Computed values

| compound | symmetry | case | method | remark | energy of formation [eV/atom] | expt. |
|---|---|---|---|---|---|---|
| Pt4In3Ge | I4/mmm | - | DFT-r2SCAN | - | -0.34 | - |
| Mg2Hg3S4Se | Imm2 | - | DFT-PBEsol | - | -0.65 | - |
| Mg4La2NdCu4 | Immm | - | DFT-PBEsol | - | -0.09 | - |
| Ca3Y | P4/mmm | - | DFT-HSE06 | doubtful: it includes the strain energy of another functional's geometry | 0.09 | - |
| B5P3As2 | C2 | - | DFT (LDA) | doubtful: it includes the strain energy of another functional's geometry | -0.28 | - |
| Na2O | P-3m1 | - | PBEsol+D3(BJ) | doubtful: it includes the strain energy of another functional's geometry | -1.13 | Na2O (α, cubic): formation enthalpy -418 kJ/mol (298 K) |
| RhSi | C2/m | - | TPSS | doubtful: it includes the strain energy of another functional's geometry | -0.78 | RhSi (P213): formation enthalpy -122.17 kJ/mol |
| CaIn2GeO6 | R3 | R3 configuration, 60% heteroatomic pairs | DFT-HSE06 | doubtful: it includes the strain energy of another functional's geometry | -1.91 | - |
| NiFe | Pm-3m | - | mBEEF | - | 0.00 | - |
| LaRu2Zn2C | P4/mmm | - | mBEEF | - | -0.31 | - |
| CdSc2Zr | P4/mmm | - | SevenNet-l3i5 (machine-learned potential) | - | -0.13 | - |
| NbRuCoAl | Pmmm | - | PET-OMat-S (machine-learned potential) | - | -0.40 | - |
| Mg2Pt2Ga3 | C2/m | - | DFT-PBEsol | - | -0.66 | - |
| Ta2Mo5Co | Pmmm | - | r²SCAN+rVV10 | doubtful: it includes the strain energy of another functional's geometry | -0.07 | - |
| Ni2HfSi | Pmma | - | LAK | doubtful: it includes the strain energy of another functional's geometry | -0.49 | - |
| Au2GaTe3 | Cc | - | DFT-HSE06 | doubtful: it includes the strain energy of another functional's geometry | -0.21 | - |
| CoCuAs | F-43m | - | RPA@PBEsol | doubtful: it includes the strain energy of another functional's geometry | 0.08 | - |
| Ti5Te4 | I4/m | - | MACE-MPA-0 (machine-learned potential) | - | -0.28 | - |
| W2TiSe6 | P-6m2 | - | DFT (LDA) | doubtful: it includes the strain energy of another functional's geometry | -0.71 | - |
| Y2WCo2 | Immm | - | vdW-DF-cx | doubtful: it includes the strain energy of another functional's geometry | -0.11 | - |
| Cd2Pb3S3Se2 | Imm2 | - | DFT-PBEsol | - | -0.50 | - |
| PdNi3B2 | Fmm2 | - | DFT-PBEsol | - | -0.24 | - |
| WHf2SSe5 | Cm | - | r²SCAN+D3(BJ) | - | -1.14 | - |
| HfTi4N5 | I4/mmm | - | PET-MAD-S 1.6 (machine-learned potential) | - | -1.96 | - |
| ScRh | P4/mmm | - | DFT-PBEsol | - | -1.00 | ScRh (phase not stated): formation enthalpy -189 kJ/mol (298 K, high temperature calorimetry) |
| InSbTe2 | C2/m | - | WC | doubtful: it includes the strain energy of another functional's geometry | -0.06 | - |
| Zn4TaNbO9 | P3c1 | - | DFT-r2SCAN | - | -2.29 | - |
| LuBiO4 | I41/a | - | DFT-r2SCAN | - | -2.18 | - |
| TiAlSe3 | Pnma | - | SevenNet-0 (machine-learned potential) | - | -0.85 | - |
| LaCoSn6 | P4/mmm | - | DFT (LDA) | doubtful: it includes the strain energy of another functional's geometry | -0.16 | - |
| C26H17I2NO4 | P-1 | - | DFT (LDA) | doubtful: it includes the strain energy of another functional's geometry | -0.16 | - |
| Y2Ag2Al3 | C2/m | - | PET-OMat-S (machine-learned potential) | - | -0.41 | - |